Calculated properties

Calculations on TiNiIrAl (space group F-43m) with r2SCAN yield a Ti 3d PDOS per atom integrated over occupied states of 2.9, a band center ε_3d − E$_{VBM}$ of occupied Ti states of -2.80 eV, a Ni 3d PDOS per atom integrated over occupied states of 8.8, a band center ε_3d − E$_{VBM}$ of occupied Ni states of -2.57 eV, an Ir 5d PDOS per atom integrated over occupied states of 8.1 and a band center ε_5d − E$_{VBM}$ of occupied Ir states of -3.66 eV.

Calculations on C12H18F4O6 (space group P21212) with r2SCAN+rVV10 yield a F 2p PDOS per atom integrated over occupied states of 5.3 and a band center ε_2p − E$_{VBM}$ of occupied F states of -4.48 eV.

With r2SCAN, we obtain for palladium tin telluride (Pd$_8$SnTe$_2$) (space group Cm) a Te 5s PDOS per atom integrated over occupied states of 1.7, a centroid of the occupied Te 5s PDOS (E$_F$ = 0) of -12.89 eV, a Te 5p PDOS per atom integrated over occupied states of 4.0 and a centroid of the occupied Te 5p PDOS (E$_F$ = 0) of -5.16 eV.

With r2SCAN+rVV10, we obtain for C$_{16}$H$_{14}$N$_4$O$_2$S (space group P$\bar{1}$) a N 2p PDOS per atom integrated over occupied states of 3.1, a band center ε_2p − E$_{VBM}$ of occupied N states of -5.01 eV, a S 3p PDOS per atom integrated over occupied states of 1.5 and a band center ε_3p − E$_{VBM}$ of occupied S states of -7.99 eV.